Calculated properties

LDA gives LiAuReCl$_{6}$ (R3) (remark: doubtful: it includes the strain energy of another functional's geometry) an E$_{form}$ of -0.83 eV/atom. PBEsol predicts that MgO (P63/mmc) (remark: doubtful) has a cell parameter along the c axis of 7.689 angstrom. PBE+D3(BJ) gives Ga$_{4}$TeSe$_{2}$S (P3m1) an electron band mass of 0.12 m_e. PET-OMAD-S (machine-learned potential) predicts that Ga$_{3}$AlPAs$_{3}$ (Pm) has a lowest optical phonon frequency at Γ (imaginary shown as negative) of 66.45 1/cm. rev-vdW-DF2 predicts that PtPdSe$_{4}$ (P2$_{1}$/c) (+1% (001) biaxial strain) has an a of 5.983 angstrom, a b-axis lattice constant of 7.869 angstrom, a cell parameter along the c axis of 5.766 angstrom, a volumetric mass density of 7.554 g/cm^3, an average distance from each atom to its closest neighbor of 2.455 angstrom and a shortest Se–X distance (X in the first shell) of 2.444 angstrom. EAM (force field) gives FeCo$_{2}$Ni$_{3}$ (C2/m) a V/N of 11.1 Å^3/atom. PBE+D3(BJ) predicts that Li2TiWF12 (R-3m) (-1.5% biaxial strain in the (0001) plane) has an a of 5.646 angstrom, a cell parameter along the c axis of 27.07 angstrom, a volumetric mass density of 3.157 g/cm^3, an average distance from each atom to its closest neighbor of 1.826 angstrom, a shortest F–X distance (X in the first shell) of 1.788 angstrom and a maximum first-shell bond length around fluorine of 1.880 angstrom. LDA gives ordered Sn$_{1.5}$Si$_{0.5}$C (P3m1) a V/N of 18.4 Å^3/atom. WC gives InAl$_{2}$As$_{2}$Sb (Cm) a harmonic mean of the directional hole effective masses of 0.107 m_e. PBEsol gives ordered W$_{0.75}$Mo$_{0.25}$O$_{3}$ (Cm) (uniaxially strained by +2.4% along [100]) (remark: doubtful) an electron band mass of 0.44 m_e. PW91 gives TaNbVN$_{3}$ (P3m1) (remark: doubtful) a N(E) within ~0.2 eV of E$_{F}$ of 0.115 states/eV per atom. PBE gives antiperovskite Gd$_{3}$AlC ((001) in-plane biaxial strain of +1%, no out-of-plane cell relaxation) a calculated VBM–CBM gap of 0.00 eV.